DFT results

A neutral P-on-As antisite in In2AlGaP3As (Amm2) (32-atom cell) was studied in DFT-LDA, where its computed width of the largest electronic gap close to EF equals 0.590 eV and its computed energy gap between occupied and unoccupied states equals 0.590 eV.

Within GGA-PBE, the (001) surface of TaNb2C3 (Immm) (4.8 Å film) is found to have a vacuum work function of 3.95 eV.

The (010) surface plane of W3GeSi5 (No. 42) (film 6.8 angstroms in thickness) was studied in GGA-PBEsol, where its surface energy σ equals 2.57 J/m².

Within AM05, a neutral Mg vacancy in spinel MgIn2O4 (Fd-3m) (28-atom cell) is found to have a total magnetic moment per cell of 2 μ_B and a largest on-site spin moment of 0.365 μ_B.

The (10-10) surface plane of YAl2N3 (No. 164) (film 13.4 angstroms in thickness) was studied in SevenNet-l3i5 (machine-learned potential), where its surface energy σ equals 1.45 J/m².

t-HfO2 was studied in GGA-PBE, where its lattice parameter c equals 5.229 Å, its density equals 10.38 g cm⁻³ and its average distance between Hf and its 4 nearest neighbours equals 2.064 Å. As measured, HfO2 (phase not stated) has a density of 10.2 g/cm³.

The (110) surface of V2WTi (Fm-3m) (4.3 Å film) was studied in GGA-PBEsol, where its mean nearest-neighbor separation equals 2.469 Å, its extent of the slab's atomic coordinates along the surface normal equals 2.464 Å and its closest atom–atom distance equals 2.441 Å.

Within GGA-PBE, Li4SO (No. 123) is found to have a density of 1.790 g cm⁻³, a mean nearest-neighbor separation of 2.193 Å, an average distance between O and its 8 nearest neighbours of 2.162 Å and an average distance between S and its 8 nearest neighbours of 2.350 Å.